Simulation summary

crystal & symmetry & measured & theory & result \\
\hline
LaCrAsO & P4/nmm & - & r2SCAN & volumetric mass density 6.19 g/cm3; E_compound − E_competing phases -24 meV per atom; cohesive energy of the solid 5.31 eV per atom; DOS(EF) 0.51 per eV per atom \\
Ba3AlO5 & I4/mcm & - & r2SCAN & volumetric mass density 5.65 g/cm3; E_compound − E_competing phases 55 meV per atom; cohesive energy of the solid 5.50 eV per atom; DOS(EF) 0.51 per eV per atom \\
RbNa2YI6 & R3 & - & r2SCAN+rVV10 & volumetric mass density 3.94 g/cm3; E_compound − E_competing phases 38 meV per atom; cohesive energy of the solid 3.17 eV per atom \\
SrCoF5 & P2_1/c & - & r2SCAN+U & volumetric mass density 4.36 g/cm3; E_compound − E_competing phases -29 meV per atom \\
Ca2BiF & P21/c & - & r2SCAN+rVV10 & volumetric mass density 4.94 g/cm3; E_compound − E_competing phases 17 meV per atom; cohesive energy of the solid 4.23 eV per atom \\
AlSi2P & I-42d & - & r2SCAN & volumetric mass density 2.29 g/cm3; E_compound − E_competing phases 367 meV per atom; cohesive energy of the solid 4.08 eV per atom \\
Mn2Rh3Al & Cmmm & - & r2SCAN & volumetric mass density 8.98 g/cm3; E_compound − E_competing phases -2 meV per atom; cohesive energy of the solid 5.09 eV per atom; DOS(EF) 0.39 per eV per atom \\
Hf2O & Pnnm & - & r2SCAN & volumetric mass density 13.55 g/cm3; E_compound − E_competing phases 51 meV per atom; cohesive energy of the solid 7.07 eV per atom; DOS(EF) 0.25 per eV per atom \\
karrooite (MgTi2O5) & - & density = 3.58 g/cm³ & r2SCAN & volumetric mass density 3.66 g/cm3; cohesive energy of the solid 6.44 eV per atom \\
Pt2Bi3Sb & P21 & - & optB86b-vdW & volumetric mass density 12.50 g/cm3; E_compound − E_competing phases 11 meV per atom; DOS(EF) 0.30 per eV per atom \\
PbCu2Se2S & Cmc2_1 & - & r2SCAN & volumetric mass density 6.20 g/cm3; E_compound − E_competing phases 113 meV per atom; cohesive energy of the solid 3.38 eV per atom; DOS(EF) 0.92 per eV per atom \\
Mg3(BO3)2 & Pnnm & density = 3.1 g/cm³ (kotoite) & r2SCAN & volumetric mass density 3.10 g/cm3; E_compound − E_competing phases -11 meV per atom; cohesive energy of the solid 6.03 eV per atom \\
Pt2ZrIn & Fm-3m & - & r2SCAN & volumetric mass density 13.69 g/cm3; E_compound − E_competing phases 57 meV per atom; cohesive energy of the solid 5.76 eV per atom; DOS(EF) 0.52 per eV per atom \\
Pd15PtCd4 & P4/mmm & - & r2SCAN & volumetric mass density 11.85 g/cm3; E_compound − E_competing phases 16 meV per atom; cohesive energy of the solid 3.79 eV per atom; DOS(EF) 1.10 per eV per atom \\
Fe4Ti2O9 & P1 & - & r2SCAN & volumetric mass density 5.01 g/cm3; E_compound − E_competing phases 23 meV per atom; cohesive energy of the solid 5.84 eV per atom \\
Ca2Zn7Al & P-4m2 & - & PBEsol & volumetric mass density 5.14 g/cm3; E_compound − E_competing phases 23 meV per atom; DOS(EF) 0.43 per eV per atom \\